Calculations on FeSi3 (Cmmm) with r²SCAN yield a formation energy of -0.12 eV/atom.

Calculations on CaAl2HfO6 (I4_1/a) with r²SCAN yield a formation energy of -3.44 eV/atom.

Calculations on LiAgVO4 (Imma) with r²SCAN yield a formation energy of -1.80 eV/atom.

Calculations on Fe3Ni3Sb4 (C2/m) with r2SCAN+rVV10 yield a formation energy of -0.15 eV/atom.

With r²SCAN, we obtain for CuNiO3 (R-3) a formation energy of -0.84 eV/atom.

With HSE06, we obtain for RaAc2O4 (Pnma) a formation energy of -3.09 eV/atom.

With r²SCAN, we obtain for MgFe2O4 (I-43d) a formation energy of -1.84 eV/atom. Experimentally, MgFe2O4 (Fd-3m) has a formation enthalpy of -341.4 kcal/mol (298 K).

Calculations on Ti2IrO6 (P21/c) with r2SCAN+U yield a formation energy of -2.51 eV/atom.

Calculations on Pd3Hg5Te (P-4m2) with r2SCAN+rVV10 yield a formation energy of -0.19 eV/atom.

With r²SCAN, we obtain for Nb6Sb2H (P-4m2) a formation energy of -0.35 eV/atom.

With r2SCAN+rVV10, we obtain for GeSbAsSe5 (C2/m) a formation energy of -0.23 eV/atom.

With r2SCAN+U, we obtain for CoScVO4 (Imma) a formation energy of -2.67 eV/atom.

Calculations on W5N6 (P6_3/mcm) with r²SCAN yield a formation energy of -0.35 eV/atom.

Calculations on RhC2O5 (Pbam) with r2SCAN+rVV10 yield a formation energy of -1.09 eV/atom.

With r²SCAN, we obtain for MnHf2TaN5 (P-1) a formation energy of -1.42 eV/atom.

With r2SCAN+U, we obtain for InVO3 (P-1) a formation energy of -2.19 eV/atom.